| formula | symmetry | theory | result |
|---|---|---|---|
| Pd6Sn2Te | P-62m | r2SCAN | nearest neighbours (Pd–Sn) 2.64 Å; nearest neighbours (Pd–Te) 2.73 Å |
| Ca2MnAlS5 | Cmc21 | r2SCAN | nearest neighbours (Al–S) 2.21 Å; nearest neighbours (Mn–S) 2.43 Å; nearest neighbours (Ca–S) 2.74 Å |
| Au₃GaY | Pnma, no. 62 | r2SCAN | nearest neighbours (Au–Ga) 2.49 Å; nearest neighbours (Au–Au) 2.74 Å; nearest neighbours (Y–Au) 3.00 Å |
| BrFTeTl₄ | P2₁/m, no. 11 | r2SCAN+rVV10 | nearest neighbours (Tl–F) 2.46 Å; nearest neighbours (Tl–Te) 3.19 Å; nearest neighbours (Tl–Br) 3.32 Å |
| Al₂InIr₃ | P4/mmm, no. 123 | r2SCAN | nearest neighbours (Ir–Al) 2.56 Å; nearest neighbours (Ir–In) 2.86 Å |
| CaLa₂N | P3̄m1, no. 164 | r2SCAN+rVV10 | nearest neighbours (La–N) 2.58 Å; nearest neighbours (Ca–Ca) 3.75 Å |
| Au₂Pd₅Pt | Pbam, no. 55 | r2SCAN | nearest neighbours (Pd–Pt) 2.77 Å; nearest neighbours (Pd–Au) 2.79 Å |
| Cl₆CrKZn | P3̄1c, no. 163 | r2SCAN+U+rVV10 | nearest neighbours (Cr–Cl) 2.36 Å; nearest neighbours (Zn–Cl) 2.45 Å; nearest neighbours (K–Cl) 3.07 Å |
| CoErGa | Pnma, no. 62 | r2SCAN | nearest neighbours (Co–Ga) 2.45 Å; nearest neighbours (Er–Co) 2.82 Å |
| LiNa₃Se₈Zr₃ | R3̄m, no. 166 | r2SCAN | nearest neighbours (Zr–Se) 2.68 Å; nearest neighbours (Li–Se) 2.77 Å; nearest neighbours (Na–Se) 2.94 Å |
| Rh₂ScZn | P4/mmm, no. 123 | r2SCAN | nearest neighbours (Rh–Zn) 2.63 Å; nearest neighbours (Sc–Rh) 2.73 Å |
| Ag₂Au₃Cu₂ | Cmmm, no. 65 | r2SCAN | nearest neighbours (Cu–Au) 2.69 Å; nearest neighbours (Ag–Ag) 2.80 Å |
| Fe₂Ni | Cmcm, no. 63 | r2SCAN | nearest neighbours (Fe–Ni) 2.46 Å; nearest neighbours (Fe–Fe) 2.47 Å |
| CsLi₂S₄Sb | I4̄2m, no. 121 | r2SCAN+rVV10 | nearest neighbours (Sb–S) 2.34 Å; nearest neighbours (Li–S) 2.63 Å; nearest neighbours (Cs–S) 3.31 Å |
| InO₈PaV₂ | I4̄, no. 82 | r2SCAN | nearest neighbours (V–O) 1.80 Å; nearest neighbours (In–O) 2.22 Å; nearest neighbours (Pa–O) 2.22 Å |
| LiAgZrF6 | P-31c | r2SCAN | nearest neighbours (Zr–F) 2.02 Å; nearest neighbours (Li–F) 2.03 Å; nearest neighbours (Ag–F) 2.47 Å |